First-principles data

compound & symmetry & case & experiment & theory & result \\
\hline
orthorhombic LaSi₆ (lanthanum silicide) & No. 63 & - & - & PW91 & DOS within ~0.4 eV of E_F 0.427 states/eV per atom \\
8H-ZnS & P63mc & started as P63mc (form 1) & ZnS (zinc blende, F-43m): formation enthalpy -49.2 kcal/mol (298 K) & PBEsol & formation energy from the elements -0.81 eV per atom \\
tetragonal ZnBa₃P₂Te & No. 123 & - & - & MACE-MPA-0 (machine-learned potential) & modulus of rigidity (Hill average) 17.41 GPa; polycrystalline Young's modulus (Hill) 44.61 GPa; stiffness matrix element C11 62.30 GPa; stiffness matrix element C12 33.46 GPa; stiffness matrix element C13 11.99 GPa; stiffness matrix element C33 68.01 GPa \\
cubic Ag-Sn compound AgSn & No. 221 & fixed AgPb cell & - & MACE-MPA-0 (machine-learned potential) & stiffness matrix element C11 36.62 GPa; stiffness matrix element C12 38.50 GPa; stiffness matrix element C44 4.30 GPa \\